1. Ge4C(11-20) slab [R-3m, rhombohedral], slab thickness = 5.6 Å: DFT (PBEsol) work function 4.56 eV
2. VW3 [Fm-3m, cubic]: DFT-LDA volume 14.8 Å³/atom
3. YScCTe [P6_3mc, hexagonal]: r2SCAN meta-GGA density of states within about 0.2 eV of the Fermi level 0.156 states/eV per atom
4. Cd3STe2 [P3m1, trigonal], neutral Cd vacancy defect (site 5 of 6), 48-atom cell, chemical potentials of the pure elements: r2SCAN meta-GGA (remark: doubtful) defect formation energy 2.76 eV
5. Hf4AgPd3Cu4 [I4mm, tetragonal]: DFT (PBEsol) bulk modulus 163 GPa
6. AuCoS2 [P2/c, monoclinic]: DFT (PBEsol) (remark: without LO-TO splitting) top optical phonon 410 cm-1
7. WCrFeAl [F-43m, cubic], Si replacing Al, site fraction 1/8: r2SCAN meta-GGA net spin moment of the cell 7.048 μB
8. YScIn2N4(110) slab [P4mm, tetragonal], slab thickness = 9.4 Å: HSE12s theoretical smallest direct gap 1.918 eV